{"formula": "Heusler LiPd2Ge", "sg": "Fm-3m, cubic", "case": "neutral Ge antisite on the Pd site, 32-atom supercell", "xc": "rSCAN", "mean density of states in a window of roughly ±0.4 eV centred on EF [states/eV per atom]": 0.344}
{"formula": "Zr2InC MAX phase", "case": "N-for-C substitution, 1 in every 8 substituted", "xc": "PBEsol", "mean density of states in a window of roughly ±0.4 eV centred on EF [states/eV per atom]": 0.325}
{"formula": "Sn2Si2Ge3C", "sg": "R3m, rhombohedral", "xc": "PBE", "mean density of states in a window of roughly ±0.4 eV centred on EF [states/eV per atom]": 0.118}
{"formula": "Si5C4Ge", "sg": "Cm, monoclinic", "case": "neutral Si monovacancy (site 4 of 5), 30-atom supercell", "xc": "GFN1-xTB (tight binding)", "mean density of states in a window of roughly ±0.4 eV centred on EF [states/eV per atom]": 0.089}
{"formula": "Ga6PNAs3Sb", "sg": "Cm, monoclinic", "xc": "PBE", "mean density of states in a window of roughly ±0.4 eV centred on EF [states/eV per atom]": 0.088, "formation energy referenced to the Cm phases of Ga6P2As3Sb and Ga6N2As3Sb [meV per atom]": -6.303}
{"formula": "Zr2TiN3", "sg": "P-3m1, trigonal", "xc": "TPSS", "mean density of states in a window of roughly ±0.4 eV centred on EF [states/eV per atom]": 0.345}
{"formula": "CsRbLa2Si8", "sg": "C2, monoclinic", "xc": "PBE", "mean density of states in a window of roughly ±0.4 eV centred on EF [states/eV per atom]": 0.289}
{"formula": "TaNb3N4", "sg": "P-6m2, hexagonal", "xc": "rev-vdW-DF2", "mean density of states in a window of roughly ±0.4 eV centred on EF [states/eV per atom]": 0.109}
{"formula": "Pt", "sg": "Fm-3m", "case": "neutral Pt interstitial, 27-atom cell", "xc": "PBE", "mean density of states in a window of roughly ±0.4 eV centred on EF [states/eV per atom]": 1.391}
{"formula": "ZrTi2N3", "sg": "P-3m1", "case": "neutral Zr-on-Ti antisite, 24-atom cell", "xc": "LDA", "mean density of states in a window of roughly ±0.4 eV centred on EF [states/eV per atom]": 0.372}
{"formula": "CoNiSi", "sg": "Pnma, orthorhombic", "xc": "PBE", "remark": "doubtful", "mean density of states in a window of roughly ±0.4 eV centred on EF [states/eV per atom]": 0.726}
{"formula": "BeCd2", "sg": "C2/c", "xc": "r²SCAN", "mean density of states in a window of roughly ±0.4 eV centred on EF [states/eV per atom]": 0.242}